Simulation summary

crystal & space group & case & method & remark & result \\
\hline
SrCaSb4 & P-1 & -0.5% biaxial strain in the (001) plane & r2SCAN meta-GGA & - & a-axis length 6.429 Å; lattice constant b 6.446 Å; c 9.340 Å; density ρ 5.503 g/cm3; average nearest-neighbor distance ⟨d_NN⟩ 3.042 Å; shortest Ca nearest-neighbour distance 3.320 Å \\
ZnCdO₂ & P4/mmm, no. 123 & +3.6% strain applied along the [001] axis & HSE06 hybrid DFT & doubtful & theoretical smallest direct gap 2.547 eV \\
SrCaAuP & F-43m, no. 216 & - & r2SCAN meta-GGA & - & theoretical energy gap 0.72 eV \\
ZrTiPd₂Si₄ & P4mm, no. 99 & - & DFT (PBEsol) & - & bulk modulus 142 GPa \\